{"formula": "Σ83 (735)[11-2] symmetric tilt grain boundary in rock-salt ZrN", "xc": "DFT-r2SCAN", "remark": "not checked against measurements", "work of separation (W_sep) [J/m²]": 2.84}